DFT results

## LaSc2Ga3 (space group P4/mmm), +0.8% isotropic strain within the (001) plane
GGA-PBEsol results
density of electronic states g(E) within roughly 0.2 eV on either side of the Fermi level: 0.504 states/eV per atom
strain-induced change in total energy: 0.829 meV per atom
average in-plane stress (σxx + σyy)/2 (tensile > 0): 0.776 GPa